Computed values

crystal & case & method & remark & migration barrier of the Sn_Cu–V_Cu complex in the [-101] direction [eV] & migration barrier of the Sn_Cu–V_Cu complex in the [1-21] direction [eV] \\
\hline
Sn diffusion along the Cu(111)/β-Si$_3$N$_4$(0001) coincidence interface & matched at 9:1 surface cells, rotated by 0°, Si3N4 strained by -0.3% and -0.3% & RPBE & the same calculation in r2SCAN missed its lab check; an idealized interface & 1.29 & 1.29 \\